Computed values

With r2SCAN, we obtain for CuMo3Se3 (P63/m) a density of 6.48 g/cm³, an energy above competing phases of 105 meV/atom and a cohesive energy of 4.43 eV/atom.
With r2SCAN, we obtain for tetragonal AgMn2LiSb2 (P4222) a volume of 23 Å³ per atom.
With r²SCAN+rVV10, we obtain for monoclinic NbMnPb2O6 (P21/c) a density of 8.63 g/cm³, an energy above competing phases of 24 meV/atom and a cohesive energy of 5.46 eV/atom.
With r2SCAN, we obtain for orthorhombic Al2NiEr3Si3 (Amm2) a density of 7.21 g/cm³, an energy above competing phases of 74 meV/atom and a states at Fermi level of 0.46 per eV per atom.